First-principles data

Experiment gives VSi2 (P6422) a formation enthalpy of -125.52 kJ/mol, or -0.43364 eV/atom (298 K). At the RPA@PBEsol level, C40 VSi2 (remark: doubtful: it includes the strain energy of another functional's geometry) shows a formation energy of -0.4 eV atom⁻¹. According to WC, Co2 Fe2 Ni3 Pt1 (I4mm, #107) has a near-Fermi-level density of states (DOS, window half-width ≈ 0.2 eV) of 0.861 states/eV per atom, a spin polarization around the Fermi energy of -68.67 % and a highest spin magnetic moment among all atomic sites of 2.725 μ_B. At the r²SCAN level, Au1 S2 Sr1 (R-3m, #166) (remark: doubtful: the cell's symmetry or starting geometry may have kept it from a lower structure) shows an elastic stiffness coefficient c44 of -1.95 GPa. At the GGA-PBEsol level, Co6Ga5Al (Cmmm) shows a Debye temperature (elastic) of 456.3 K. According to GGA-PBEsol, CrPt2Cd (P4/mmm) (-1.2% uniaxial strain along [110]) has a near-Fermi-level density of states (DOS, window half-width ≈ 0.4 eV) of 0.692 states/eV per atom, a highest spin magnetic moment among all atomic sites of 2.028 μ_B, an E(ε) − E(0) of 1.279 meV atom⁻¹ and a σ (uniaxial, tension positive) of -2.280 GPa. According to HSE, HfZr3Sb2As2 (P3m1) (remark: without LO-TO splitting) has a highest Γ-point phonon frequency of 267 cm⁻¹. At the SevenNet-0 (machine-learned potential) level, Cl1 F3 Pd1 Rb2 (Amm2, #38) shows a GH of 8.70 GPa, a Young's modulus E in the Hill approximation of 21.89 GPa, an isotropic Poisson ratio (VRH) of 0.258, an aggregate compressional wave velocity VP of 2.698 km/s, a transverse sound velocity vt of the polycrystalline aggregate of 1.541 km/s and a Debye temperature (elastic) of 176.9 K. At the SevenNet-l3i5 (machine-learned potential) level, Al1 Na1 Si1 Te4 (I-4, #82) shows a bulk modulus B of 17 GPa.